Simulation summary

Crystal & Space group & Functional & Remark & ΔEf [eV/atom] & experiment \\
\hline
Zr2Au4Cd3 & C2/m & LDA & doubtful: it includes the strain energy of another functional's geometry & -0.41 & - \\
C26H20N2O4S4 & C2/c, monoclinic & SCAN+rVV10 & doubtful: the cell isn't fully relaxed & -0.17 & - \\
LaPd2Sb & Fm-3m, cubic & HSE06 & - & -1.05 & - \\
WC-type CMo & - & vdW-DF-cx & - & -0.24 & formation enthalpy -8.4 kJ/mol (simple hexagonal, 298 K) \\
Ag4Ca5Pd & P4/mmm, tetragonal & MS-B86bl & doubtful: it includes the strain energy of another functional's geometry & -0.34 & - \\
BaGe3Ni & I4mm, tetragonal & TM & doubtful: it includes the strain energy of another functional's geometry & -0.52 & - \\
CGe2Si & R3m, rhombohedral & HSE06 & - & 0.48 & - \\
Lu4NO3 & Pm-3m, cubic & vdW-DF-C09 & - & -2.88 & - \\
CoMgSc2 & P4/mmm, tetragonal & mBEEF & - & -0.30 & - \\
AlCr8 & I4/mmm, tetragonal & r2SCAN-L & doubtful: it includes the strain energy of another functional's geometry & 0.03 & - \\
Cu2HgSiTe4 & Pmn21, orthorhombic & SevenNet-l3i5 (machine-learned potential) & - & -0.12 & - \\
AuCoGeMn & F-43m, cubic & PBEsol & - & 0.16 & - \\
AsHgP & R3m, rhombohedral & SevenNet-0 (machine-learned potential) & doubtful: it relaxed to a cell whose proportions differ from the given one's by over 8% & 0.03 & - \\
Al3Hf2Zr2 & P6/mmm, hexagonal & HSE06 & - & -0.48 & - \\
Hg7Se5Te2 & R3m, rhombohedral & PET-OMAD-S (machine-learned potential) & - & -0.17 & - \\
S8Sr6Ta & Fm-3m, cubic & PBEsol & - & -1.89 & - \\
Tl2Te5 & Cmc21 & rev-vdW-DF2 & - & -0.04 & - \\
NaCaInF6 & P3 & PET-MAD-S 1.6 (machine-learned potential) & - & -3.35 & - \\
HgMg2PbTe4 & C2/m, monoclinic & PET-OMat-S (machine-learned potential) & - & -0.47 & - \\
BaPbSn2O6 & Amm2 & revTPSS & - & -1.86 & - \\
AgS2Sm & R-3m, rhombohedral & PBEsol & - & -1.21 & - \\
CsMnSb & P4/nmm, tetragonal & SevenNet-l3i5 (machine-learned potential) & - & -0.17 & - \\
Al4CuNi2 & R-3m, rhombohedral & PBEsol & - & -0.26 & - \\
Mo3Ta4 & P6/mmm, hexagonal & PET-MAD-S 1.6 (machine-learned potential) & - & -0.05 & - \\
FeMgO2 & Pmmm, orthorhombic & PBEsol & - & -1.83 & - \\
AlGaNAs & Pmm2 & HSE06 & doubtful: it includes the strain energy of another functional's geometry & -0.43 & - \\
PSYZn & R-3m, rhombohedral & rev-vdW-DF2 & - & -1.25 & - \\
C6VZr5 & C2/m, monoclinic & LDA & doubtful: it includes the strain energy of another functional's geometry & -0.83 & - \\
KLa2NbO6 & R3 & HSE06 & doubtful: it includes the strain energy of another functional's geometry & -3.10 & - \\
CuNi2Sb & P4/mmm, tetragonal & RPA@r2SCAN & - & -0.10 & - \\
Al4Ir5W & P4/mmm, tetragonal & r2SCAN & - & -0.87 & - \\
IrNa4S4 & C2/m, monoclinic & HSE06 & not the ground state & -0.73 & - \\